Calculated properties

crystal & case & theory & remark & ¹⁷O C_Q [MHz] \\
\hline
InGaZnO₄ quenched into the amorphous state at 270 K ps⁻¹ & O atom (bonded to 2 In and 1 Zn; 2.89 Å from the defect) at an O vacancy holding two H (charge 0; as two H on metals; the missing O was bonded to 2 In and 2 Ga; nearest metals Ga at 1.8 Å, In at 2.1 Å, Ga at 2.4 Å, In at 2.5 Å and In at 3.6 Å) & LAK on r²SCAN geometries & such values missed their lab check; a learned potential made the glass & 5.40 \\